Within DFT (PBEsol), Ca₂MgInO [P4/mmm, #123] (remark: doubtful: the cell and its end members may not have kept one structure) is found to have an excess enthalpy over a mechanical mixture of Pm-3m Ca₃InO and Pm-3m Mg₃InO of -23.55 meV/atom.